Task: estimate the DFT (r2SCAN) result for LaMgAu4Ga2 (#166).
Answer: DOS at EF with SOC 0.37 per eV per atom

Q: What does DFT (r2SCAN) give for LaAu5Ga3 (#63)?
A: The DOS at EF with SOC is 0.33 per eV per atom.

Q: What does DFT (r2SCAN) give for Ni3Te4Se2 (#12)?
A: The DOS at EF with SOC is 0.52 per eV per atom.

Task: estimate the DFT (r2SCAN) result for Pd6AgAu5 (#65).
Answer: DOS at EF with SOC 0.60 per eV per atom

Task: estimate the DFT (r2SCAN) result for CuPt2Se4 (#10).
Answer: DOS at EF with SOC 0.02 per eV per atom

Q: What does DFT (r2SCAN) give for TiTa2Ir9 (#123)?
A: The DOS at EF with SOC is 0.44 per eV per atom and the cohesive energy with SOC is 7.19 eV atom⁻¹.

Task: estimate the DFT (r2SCAN) result for TaW3B4 (Pmm2).
Answer: DOS at EF with SOC 0.31 per eV per atom and cohesive energy with SOC 7.37 eV atom⁻¹

Task: estimate the DFT (r2SCAN) result for LaAgHg (#187).
Answer: DOS at EF with SOC 0.49 per eV per atom

Task: estimate the DFT (r2SCAN) result for MgPt4In3 (I4/mmm).
Answer: DOS at EF with SOC 0.28 per eV per atom

Q: What does DFT (r2SCAN) give for Cr3PtB3 (#63)?
A: The DOS at EF with SOC is 0.33 per eV per atom and the cohesive energy with SOC is 5.17 eV atom⁻¹.

Q: What does DFT (r2SCAN) give for Hf2Pd2Au2InAl (#115)?
A: The DOS at EF with SOC is 0.41 per eV per atom.

Task: estimate the DFT (r2SCAN) result for Co2RhIr3 (#166).
Answer: DOS at EF with SOC 1.07 per eV per atom and cohesive energy with SOC 5.58 eV atom⁻¹